According to LDA, Ge₃Se₂O₄ in C2 (remark: doubtful: it includes the strain energy of another functional's geometry) has an E_f of -1.17 eV per atom.
At the PET-MAD-S 1.6+D3(BJ) (machine-learned potential) level, H₄AlNF₄ in I4/mcm shows an E_f of -2.13 eV per atom.
At the WC level, WNb2CN2 in C2 (remark: doubtful: it includes the strain energy of another functional's geometry) shows an E_f of -0.88 eV per atom.
According to PBE+D3(BJ), TaWS₂Se₂ in P6̄m2 has an E_f of -0.88 eV per atom.
According to MS2, NbW₂Ge₃Si₃ in I4mm (remark: doubtful: it includes the strain energy of another functional's geometry) has an E_f of -0.19 eV per atom.
According to MACE-MPA-0 (machine-learned potential), LaScAl₂O₆ in Imm2 has an E_f of -3.37 eV per atom.
According to PBEsol, SnGe₄Si in C2 has an E_f of 0.13 eV per atom.
At the PET-OMat-S (machine-learned potential) level, antiperovskite Ti₃TlN shows an E_f of -0.79 eV per atom.
At the LDA level, CsBa₂PI₂ in P6̄m2 shows an E_f of -1.59 eV per atom.
At the PET-MAD-S 1.6 (machine-learned potential) level, NaCl in P63/mmc shows an E_f of -2.04 eV per atom. Measurements on NaCl (Fm-3m) find a formation enthalpy of -411.15 kJ/mol, or -2.1306 eV/atom (298.15 K).
At the PBEsol level, Hf2ZrMoN4 in P4mm (remark: doubtful: it includes the strain energy of another functional's geometry) shows an E_f of -1.50 eV per atom.
At the SevenNet-l3i5 (machine-learned potential) level, TaNbS₅ in Pmn2₁ (remark: doubtful: it relaxed to a cell whose proportions differ from the given one's by over 8%) shows an E_f of -0.71 eV per atom.